When Sr,W-codoped polar orthorhombic ZrO$_{2}$ (Pca2₁) with 3.12% Sr and 3.12% W on the cation sites (stress-free, one quasi-random Zr30SrWO64 cell, single domain, axis 1 the long one and 3 along the polarization as counted from fluorite) is calculated with r2SCAN+rVV10 (remark: not checked against measurements), the elastic stiffness coefficient c44 (Voigt notation) is 83 GPa, the elastic stiffness coefficient c55 (Voigt notation) is 82 GPa and the elastic stiffness coefficient c66 (Voigt notation) is 118 GPa.

We ran r2SCAN meta-GGA on polar orthorhombic (Pca21) HfO2 with Ba on 3.12% of the cation sites and compensating vacancies on 1.56% of the O sites ((001) film at 0% biaxial strain, one quasi-random Hf31BaO63 cell, single domain, axis 1 the long one and 3 along the polarization as counted from fluorite) (remark: not checked against measurements) and found that its elastic stiffness coefficient c44 (Voigt notation) is 93 GPa, its elastic stiffness coefficient c55 (Voigt notation) is 85 GPa and its elastic stiffness coefficient c66 (Voigt notation) is 122 GPa.

When Y,Ti-codoped polar orthorhombic (Pca2_1) Hf$_{0.5}$Zr$_{0.5}$O$_{2}$ with Y on 12.5% and Ti on 6.25% of the cation sites and compensating vacancies on 3.12% of the O sites (stress-free, one quasi-random Hf13Zr13Y4Ti2O62 cell, single domain, axis 1 the long one and 3 along the polarization as counted from fluorite) is calculated with DFT-LDA (remark: not checked against measurements; the polar phase is strongly distorted), the elastic stiffness coefficient c44 (Voigt notation) is 72 GPa, the elastic stiffness coefficient c55 (Voigt notation) is 66 GPa and the elastic stiffness coefficient c66 (Voigt notation) is 82 GPa.

We ran r2SCAN meta-GGA on polar orthorhombic (Pca21) ZrO2 with La on 6.25% of the cation sites and F on 3.12% of the anion sites (stress-free, one quasi-random Zr30La2O62F2 cell, single domain, axis 1 the long one and 3 along the polarization as counted from fluorite) (remark: not checked against measurements) and found that its elastic stiffness coefficient c44 (Voigt notation) is 79 GPa, its elastic stiffness coefficient c55 (Voigt notation) is 71 GPa and its elastic stiffness coefficient c66 (Voigt notation) is 105 GPa.

We ran r2SCAN+rVV10 on the polar Pca2₁ phase of ZrO$_{2}$ with 6.25 cat.% Sc and compensating vacancies on 1.56% of O sites ((001) film at +2% biaxial strain, one quasi-random Zr30Sc2O63 cell, single domain, axis 1 the long one and 3 along the polarization as counted from fluorite) (remark: not checked against measurements) and found that its elastic stiffness coefficient c44 (Voigt notation) is 76 GPa, its elastic stiffness coefficient c55 (Voigt notation) is 64 GPa and its elastic stiffness coefficient c66 (Voigt notation) is 93 GPa.

When Hf$_{0.5}$Zr$_{0.5}$O$_{2}$ (Pca2₁) doped with Ce at 6.25% of the cation sublattice ((111) film at 0% biaxial strain, one quasi-random Hf15Zr15Ce2O64 cell, single domain, axis 1 the long one and 3 along the polarization as counted from fluorite) is calculated with r2SCAN+rVV10 (remark: not checked against measurements), the elastic stiffness coefficient c44 (Voigt notation) is 89 GPa, the elastic stiffness coefficient c55 (Voigt notation) is 88 GPa and the elastic stiffness coefficient c66 (Voigt notation) is 126 GPa.

When the polar Pca2₁ phase of ZrO$_{2}$ with 9.38 cat.% Sr and compensating vacancies on 4.69% of O sites (stress-free, one quasi-random Zr29Sr3O61 cell, single domain, axis 1 the long one and 3 along the polarization as counted from fluorite) is calculated with r2SCAN meta-GGA (remark: not checked against measurements), the elastic stiffness coefficient c44 (Voigt notation) is 66 GPa, the elastic stiffness coefficient c55 (Voigt notation) is 52 GPa and the elastic stiffness coefficient c66 (Voigt notation) is 76 GPa.

When the polar Pca2₁ phase of HfO$_{2}$ with 18.8 cat.% Lu and compensating vacancies on 4.69% of O sites (stress-free, one quasi-random Hf26Lu6O61 cell, single domain, axis 1 the long one and 3 along the polarization as counted from fluorite) is calculated with HSE06 hybrid DFT (remark: not checked against measurements; the polar phase is strongly distorted; a more distorted form of the stress-free polar phase is lower), the elastic stiffness coefficient c44 (Voigt notation) is 65 GPa, the elastic stiffness coefficient c55 (Voigt notation) is 57 GPa and the elastic stiffness coefficient c66 (Voigt notation) is 86 GPa.

We ran DFT (PBEsol) on polar orthorhombic (Pca21) Hf0.5Zr0.5O2 with Mg on 3.12% of the cation sites and compensating vacancies on 1.56% of the O sites ((001) film at -2% biaxial strain, one quasi-random Zr16Hf15MgO63 cell, single domain, axis 1 the long one and 3 along the polarization as counted from fluorite) (remark: not checked against measurements) and found that its elastic stiffness coefficient c44 (Voigt notation) is 82 GPa, its elastic stiffness coefficient c55 (Voigt notation) is 90 GPa and its elastic stiffness coefficient c66 (Voigt notation) is 131 GPa.

We ran HSE06 hybrid DFT on polar orthorhombic (Pca21) HfO2 with La on 3.12% of the cation sites, Al on 3.12% of the cation sites and compensating vacancies on 1.56% of the O sites (stress-free, one quasi-random Hf30LaAlO63 cell, single domain, axis 1 the long one and 3 along the polarization as counted from fluorite) (remark: not checked against measurements) and found that its elastic stiffness coefficient c44 (Voigt notation) is 95 GPa, its elastic stiffness coefficient c55 (Voigt notation) is 85 GPa and its elastic stiffness coefficient c66 (Voigt notation) is 121 GPa.

When the polar Pca2₁ phase of ZrO$_{2}$ with 3.12 cat.% Sr and compensating vacancies on 1.56% of O sites ((111) film at +2% biaxial strain, one quasi-random Zr31SrO63 cell, single domain, axis 1 the long one and 3 along the polarization as counted from fluorite) is calculated with r2SCAN+rVV10 (remark: not checked against measurements), the elastic stiffness coefficient c44 (Voigt notation) is 76 GPa, the elastic stiffness coefficient c55 (Voigt notation) is 61 GPa and the elastic stiffness coefficient c66 (Voigt notation) is 94 GPa.

When the polar Pca2₁ phase of ZrO$_{2}$ with 6.25 cat.% Ca and compensating vacancies on 3.12% of O sites (stress-free, one quasi-random Zr30Ca2O62 cell, single domain, axis 1 the long one and 3 along the polarization as counted from fluorite) is calculated with r2SCAN meta-GGA (remark: not checked against measurements; the polar phase is strongly distorted), the elastic stiffness coefficient c44 (Voigt notation) is 69 GPa, the elastic stiffness coefficient c55 (Voigt notation) is 56 GPa and the elastic stiffness coefficient c66 (Voigt notation) is 80 GPa.

When HfO$_{2}$ (Pca2₁) doped with Ti at 6.25% of the cation sublattice ((111) film at -2% biaxial strain, one quasi-random Hf30Ti2O64 cell, single domain, axis 1 the long one and 3 along the polarization as counted from fluorite) is calculated with DFT-LDA (remark: not checked against measurements), the elastic stiffness coefficient c44 (Voigt notation) is 97 GPa, the elastic stiffness coefficient c55 (Voigt notation) is 110 GPa and the elastic stiffness coefficient c66 (Voigt notation) is 153 GPa.

When o-Hf$_{0.5}$Zr$_{0.5}$O$_{2}$ (Pca2₁, polar) ((011) film at +1% biaxial strain, one quasi-random Hf16Zr16O64 cell, single domain, axis 1 the long one and 3 along the polarization as counted from fluorite) is calculated with DFT (PBEsol) (remark: not checked against measurements), the elastic stiffness coefficient c44 (Voigt notation) is 85 GPa, the elastic stiffness coefficient c55 (Voigt notation) is 81 GPa and the elastic stiffness coefficient c66 (Voigt notation) is 121 GPa.

We ran DFT-LDA on Zn,Mo-codoped polar orthorhombic ZrO$_{2}$ (Pca2₁) with 3.12% Zn and 3.12% Mo on the cation sites (stress-free, one quasi-random Zr30ZnMoO64 cell, single domain, axis 1 the long one and 3 along the polarization as counted from fluorite) (remark: not checked against measurements) and found that its elastic stiffness coefficient c44 (Voigt notation) is 81 GPa, its elastic stiffness coefficient c55 (Voigt notation) is 87 GPa and its elastic stiffness coefficient c66 (Voigt notation) is 114 GPa.

When the polar Pca2₁ phase of HfO$_{2}$ with 6.25 cat.% Gd and compensating vacancies on 1.56% of O sites ((111) film at -2% biaxial strain, one quasi-random Hf30Gd2O63 cell, single domain, axis 1 the long one and 3 along the polarization as counted from fluorite) is calculated with r2SCAN meta-GGA (remark: not checked against measurements), the elastic stiffness coefficient c44 (Voigt notation) is 92 GPa, the elastic stiffness coefficient c55 (Voigt notation) is 87 GPa and the elastic stiffness coefficient c66 (Voigt notation) is 127 GPa.